Simulation summary

[PET-OMAD-S (machine-learned potential)] Ag2Al3Zn3 in R32: bulk modulus = 93 GPa
[HSE06] Ca2MgO3 in Immm: theoretical minimum vertical band gap = 5.838 eV
[rSCAN] GaLiSSe in I212121: ΔE_f = -1.13 eV/atom
[HISS] K2PbSb2 in Ibam: cell volume per atom = 42.0 Å³ per atom
[PBEsol] Cs2HgI in Cmcm, using the Cs2HgBr cell parameters: DOS near E_F (about ±0.2 eV) = 0.421 states/eV per atom
[LDA (VWN)] Al3Hf2W in R-3m, uniaxial strain ∥ [0001]: -1.5%: DOS near E_F (about ±0.2 eV) = 0.668 states/eV per atom
[HSE06] ordered CdSe0.25Te0.75 in Pm, under biaxial strain of -1% in the (001) plane: theoretical VBM–CBM gap = 1.30 eV
[r²SCAN] Mo3Nb4Pt in Pmmm, under biaxial strain of +4.5% in the (001) plane: DOS near E_F (about ±0.2 eV) = 0.667 states/eV per atom, E_strained − E_unstrained = 59.64 meV/atom, mean in-plane stress σ_∥ (positive = tensile) = 11.85 GPa
[PBEsol] As4GaIn4Sb in I-4m2, under biaxial strain of +0.75% in the (001) plane: E_strained − E_unstrained = 0.722 meV/atom, mean in-plane stress σ_∥ (positive = tensile) = 0.541 GPa
[PBEsol] Ba2LaO6Ta in R-3: lowest optical phonon frequency at Γ (imaginary shown as negative) = 31.53 cm⁻¹
[HSE06] AgRhW2 in Pmm2, using the W2IrRh cell parameters: theoretical VBM–CBM gap = 0.00 eV
[PBEsol] ScSiZr2 in I-4m2: product of resistivity and electron mean free path, averaged over directions = 14.10 10⁻¹⁶ Ω m², basal-plane ρλ = 12.27 10⁻¹⁶ Ω m², c-axis resistivity–mean free path product = 20.12 10⁻¹⁶ Ω m², Poisson's ratio ν_H in the Hill approximation = 0.330
[optB88-vdW] C2CoSc in P4/nmm: cell volume per atom = 10.1 Å³ per atom
[r²SCAN] Hf2V3Pt in R-3m, -0.75% uniaxial strain along [0001]: lowest optical phonon frequency at Γ (imaginary shown as negative) = 116.1 cm⁻¹
[PBEsol+D3(BJ)] BAl3P3Sb in Amm2: electron effective mass m* = 0.33 m_e
[r²SCAN+D3(BJ)] NbS2Se6W3 in P3m1 (remark: without LO-TO splitting): maximum zone-center phonon frequency (no LO-TO splitting) = 412 cm⁻¹